First-principles data

Task: estimate the HSE06 result for TiIrRhAl in Imm2.
Answer: average DOS within approximately ±0.4 eV of the Fermi level 0.210 states/eV per atom

Q: What does HSEsol give for neutral Au on the Pt site in Pt2PdAu9 in P4/mmm (24 atoms/cell)?
A: The average DOS within approximately ±0.4 eV of the Fermi level is 0.255 states/eV per atom.

Q: What does r2SCAN+SOC give for Rh replacing Ru in B2 ruthenium aluminide in Pm-3m (1 out of 16)?
A: The average DOS within approximately ±0.4 eV of the Fermi level is 0.708 states/eV per atom.

Task: estimate the r2SCAN result for Ti4CrAlN2 in P-6m2.
Answer: average DOS within approximately ±0.4 eV of the Fermi level 0.523 states/eV per atom, near-EF spin polarization 9.24 % and max. atomic spin moment ms 3.096 μ_B

Q: What does r2SCAN+D3(BJ) give for a neutral missing Te atom (2-fold site) in Pt3Te8 in R-3 (33 atoms/cell)?
A: The average DOS within approximately ±0.4 eV of the Fermi level is 0.462 states/eV per atom.

Task: estimate the LDA result for ordered Ge0.5Si3.5C in P1.
Answer: average DOS within approximately ±0.4 eV of the Fermi level 0.069 states/eV per atom

Q: What does PBEsol give for Pt replacing Ni in Ru3IrNiAl5 in P4mm (1 out of 4)?
A: The average DOS within approximately ±0.4 eV of the Fermi level is 0.494 states/eV per atom.

Q: What does r2SCAN give for Zr replacing Sr in SrPdSn3 in I4mm (1 out of 5)?
A: The average DOS within approximately ±0.4 eV of the Fermi level is 0.359 states/eV per atom.

Q: What does SCAN give for a neutral missing Ir atom in IrInO4 in I4_1md (24 atoms/cell)?
A: The average DOS within approximately ±0.4 eV of the Fermi level is 0.516 states/eV per atom.

Q: What does optB88-vdW give for MgPt2Zn2Ga2 in R-3m?
A: The average DOS within approximately ±0.4 eV of the Fermi level is 0.274 states/eV per atom.

Q: What does LDA give for FeAl6 in Cmcm?
A: The average DOS within approximately ±0.4 eV of the Fermi level is 0.338 states/eV per atom.

Q: What does HSE06 give for α-molybdenum diboride?
A: The average DOS within approximately ±0.4 eV of the Fermi level is 0.394 states/eV per atom.